Simulation summary

| compound | space group | theory | result |
|---|---|---|---|
| half-Heusler IrMnSb | - | MACE-MPA-0 (machine-learned potential) | volume 19.0 Å³/atom |
| CoTi | Pm-3m | DFT-PBEsol | density of states within about 0.2 eV of the Fermi level 1.066 states/eV per atom; spin polarisation near the Fermi level 16.33 %; largest spin moment on one atom 0.750 μB |